At the DFT-r2SCAN level, barium gadolinium tantalate (No. 225) shows a 5d-projected electron count per Ta site in the occupied bands of 2.4, an occupied Ta 5d band centre relative to the VBM of -3.32 eV, a 2p-projected electron count per O site in the occupied bands of 5.1 and an occupied O 2p band centre relative to the VBM of -1.82 eV. At the DFT-r2SCAN level, Pd8Sn2Te (No. 139) shows a 4d-projected electron count per Pd site in the occupied bands of 9.4, a DOS-weighted average of E − E_F over occupied Pd 4d states of -3.03 eV, a 5s-projected electron count per Sn site in the occupied bands of 1.4, a DOS-weighted average of E − E_F over occupied Sn 5s states of -8.11 eV, a 5p-projected electron count per Sn site in the occupied bands of 2.5 and a DOS-weighted average of E − E_F over occupied Sn 5p states of -4.13 eV. According to DFT-r2SCAN, ZrCoRuAl (F-43m) has a 4d-projected electron count per Zr site in the occupied bands of 3.1, an occupied Zr 4d band centre relative to the VBM of -2.94 eV, a 3d-projected electron count per Co site in the occupied bands of 7.9, an occupied Co 3d band centre relative to the VBM of -1.93 eV, a 4d-projected electron count per Ru site in the occupied bands of 7.5 and an occupied Ru 4d band centre relative to the VBM of -2.59 eV. According to r²SCAN+rVV10, Tl2GeS3 (C2/m) has a 3p-projected electron count per S site in the occupied bands of 4.5 and an occupied S 3p band centre relative to the VBM of -2.54 eV. According to DFT-r2SCAN, Nb11W (Immm) has a 4d-projected electron count per Nb site in the occupied bands of 4.2, a DOS-weighted average of E − E_F over occupied Nb 4d states of -1.69 eV, a 5d-projected electron count per W site in the occupied bands of 4.9 and a DOS-weighted average of E − E_F over occupied W 5d states of -1.92 eV. According to r²SCAN+rVV10, Li3Sr2YbBiSb2 (Amm2) has a 5d-projected electron count per Yb site in the occupied bands of 1.7, a 4f-projected electron count per Yb site in the occupied bands of 13.9, an occupied Yb 4f band centre relative to the VBM of -0.08 eV, a 6s-projected electron count per Bi site in the occupied bands of 1.7, an occupied Bi 6s band centre relative to the VBM of -11.18 eV and a 6p-projected electron count per Bi site in the occupied bands of 4.6. At the r²SCAN+U level, Rb3Cr(OH)6 (R-3c) shows a 4p-projected electron count per Rb site in the occupied bands of 6.0, an occupied Rb 4p band centre relative to the VBM of -9.86 eV, a 3d-projected electron count per Cr site in the occupied bands of 4.1, an occupied Cr 3d band centre relative to the VBM of -1.59 eV, a 2p-projected electron count per O site in the occupied bands of 5.1 and an occupied O 2p band centre relative to the VBM of -3.06 eV. According to r²SCAN+rVV10, NaAg2RuBr8 (No. 10) has a 4d-projected electron count per Ag site in the occupied bands of 9.8, a DOS-weighted average of E − E_F over occupied Ag 4d states of -2.98 eV, a 4d-projected electron count per Ru site in the occupied bands of 6.6, a DOS-weighted average of E − E_F over occupied Ru 4d states of -3.15 eV, a 4p-projected electron count per Br site in the occupied bands of 5.3 and a DOS-weighted average of E − E_F over occupied Br 4p states of -2.58 eV.